DFT results

compound, case, functional, remark, transition level above valence band of 4H-SiC (+2/+1) [eV], transition level above valence band of 4H-SiC (+2/0) [eV], transition level above valence band of 4H-SiC (+1/0) [eV]
Si on C's site near the interface of SiO2 on the polar faces of 4H-SiC (model 3), "0.7 Å into the 4H-SiC from interface 1, the Si face, (0001), of 4H-SiC against SiO2, at a site bonded to 4 Si", TASK, one site in one model; one charge is only metastable; the same calculation in HSE06 missed its lab check, -0.68, -0.42, -0.16